DFT results

When Tl2Hg2PaI6 (C2/m) is calculated with r2SCAN+rVV10, the me* at 5° from [101] is 11 m₀ and the me* at 5° from [10−1] is 40 m₀.

When calcium hydroxide bromide (C2/m) is calculated with r2SCAN+rVV10, the me*[010] is 0.35 m₀, the effective mass of conduction electrons along a direction inclined 19° to the reciprocal lattice vector a* is 0.38 m₀ and the electron effective mass me* at 19° from c is 0.40 m₀.

We ran r2SCAN+rVV10 on C2H8CaN8O6 (C2/c) and found that its electron effective mass at 8° from the a axis is 16 m₀, its me*[010] is 17 m₀ and its effective electron mass at 8° to the ab-plane normal is 41 m₀.

When PdCu2TlCl8 (P-1) is calculated with r2SCAN+rVV10, the me* at 16° from [110] is 6.5 m₀, the me* at 9° from [1−10] is 14 m₀ and the effective electron mass at 3° to the ab-plane normal is 45 m₀.

When BaSeCl (Immm) is calculated with r2SCAN+rVV10, the me*[010] is 0.13 m₀ and the electron effective mass along the a axis is 6.0 m₀.

We ran r2SCAN meta-GGA on CuLi4H5 (R-3m) and found that its me* in the ab plane is 0.21 m₀ and its me* along c is 0.26 m₀.

When α-oxalic acid (C2H2O4) is calculated with r2SCAN+rVV10, the me* along c is 1.2 m₀, the electron effective mass along the a axis is 2.8 m₀ and the me*[010] is 3.1 m₀.

We ran r2SCAN+rVV10 on C15H20N2O (Cc) and found that its me* at 10° from [101] is 2.3 m₀, its me*[010] is 14 m₀ and its me* at 8° from [10−1] is 21 m₀.